crystal; space group; functional; remark; net magnetic moment per unit area of a freestanding monolayer [μB per nm²]
Tm2SiI2; R-3m; optB86b-vdW; 4f moments left out; 0